r2SCAN run on sulfur at the coincidence-lattice interface between Ir(111) and the N-terminated (000-1) face of wurtzite-structure AlN, energetically preferred site, 0.77 nm² of interface per solute atom, 4:3 surface cells matched at 30°, mismatch strain of 1% and 1% taken up by AlN (remark: an idealized interface, with no sites tried inside the AlN) finished: smallest S-Ir spacing around the S solute = 2.26 Å, smallest S-N spacing around the S solute = 2.90 Å, Bader charge of the S solute = -0.24 e, Voronoi volume of the S solute = 14.6 Å3